Computed values

According to HSE06, the Al_Zr-Cl_O complex in monoclinic zirconia (space group P2₁/c, monoclinic) (charge -1, spin 1/2, on the O site with 3 Zr at a mean 2.09 Å, about C1 symmetry, nucleus: Zr with 7 O at 2.05 to 2.31 Å, 5.65 Å from the atom with the most spin) (remark: hardly checked against measurements for such a metal; the orbital term is left out, and may be large; the isotropic part lacks core polarization) has a ⁹¹Zr dipolar hyperfine term T (A∥ = a_iso + 2T) of 0.41 MHz.